DFT results

| Compound | Symmetry | Case | Theory | Remark | Result |
|---|---|---|---|---|---|
| Ge3Si3N8 | R3 | - | PBE0@PBE | - | theoretical widest gap near the Fermi level 5.340 eV; theoretical gap between filled and empty levels 5.340 eV |
| ordered PbS0.5Se0.5 | R-3m, rhombohedral | substitutional I impurity at the Se site, 1 of 7 replaced | PBE | doubtful | substitution energy 0.14 eV |
| CuZnSn | Fmmm, orthorhombic | - | PBE | - | lattice constant a 5.254 Å; lattice constant b 8.982 Å; lattice constant c 9.646 Å; density 7.227 g/cm³; mean distance to the nearest neighbour 2.689 Å; shortest distance between two atoms 2.610 Å |
| Cs2PtC2 | P-3m1, trigonal | (11-20) surface plane, 5.8 Å slab | PBE0@PBE | - | ionization energy 2.23 eV |